Simulation summary

When La4Pd2Zn3Ag3 (Fmm2) is calculated with SCAN+rVV10, the density of states within about 0.4 eV of the Fermi energy is 0.649 states/eV per atom.
When Ga₅Sr (No. 191) is calculated with MACE-MPA-0 (machine-learned potential), the mean atomic volume is 22 Å^3/atom.
We ran LC-ωPBE on Tl2SBr2Cl4 (I4/mmm) and found that its shear modulus (VRH average) is 8.29 GPa, its Young's modulus (Voigt–Reuss–Hill average) is 20.91 GPa, its maximum phonon frequency at Γ (simulation cell) is 337.8 1/cm, its ν_H is 0.262, its longitudinal sound velocity v_l (polycrystalline) is 2.289 km/s and its aggregate shear-wave velocity V_S is 1.300 km/s.
When Cl₃F (No. 36) (at p = 2 GPa) is calculated with DSH, the computed bandgap energy is 5.9 eV.
When W3Ru (Pm-3n) is calculated with PET-OMAD-S (machine-learned potential), the mean atomic volume is 15 Å^3/atom.
When NbP₄Ta₂W (No. 187) is calculated with vdW-DF2, the density of states within about 0.2 eV of the Fermi energy is 0.349 states/eV per atom.
When CsKSe (No. 131) (at the lattice parameters of CsKS) is calculated with RS-DDH, the computed bandgap energy is 3.3 eV.
When Na₂Sb₂Th (No. 164) is calculated with HSE06, the mean atomic volume is 32 Å^3/atom.
We ran r2SCAN on Ag₂LaSb₂Sr (No. 164) and found that its frequency of the lowest Γ-point optical mode (negative values denote imaginary frequencies) is 57.89 1/cm.
When Mg2Lu3In (P-3m1) is calculated with HSE06, the compression modulus is 52 GPa.
When C₅GeSi₄ (No. 156) is calculated with PET-MAD-S 1.6 (machine-learned potential), the mean atomic volume is 11 Å^3/atom.
We ran SCAN+rVV10 on NbP₂ (No. 12) ((001) in-plane biaxial strain of -1%) and found that its elastic strain energy is 3.396 meV/atom and its average in-plane stress (tensile positive) is -3.323 GPa.
We ran PBEsol on Hf₂S (No. 164) (remark: without LO-TO splitting) and found that its highest phonon wavenumber at q = 0 (without LO–TO splitting) is 364 1/cm.
When AgInSnTa (No. 47) is calculated with r2SCAN+SOC, the ΔE_f is 0.3 eV atom⁻¹.
We ran PBEsol on BeCd2SeTe2 (P3m1) and found that its computed bandgap energy is 0.5 eV.
We ran r2SCAN on GaIr₂Ni (No. 123) and found that its compression modulus is 274 GPa.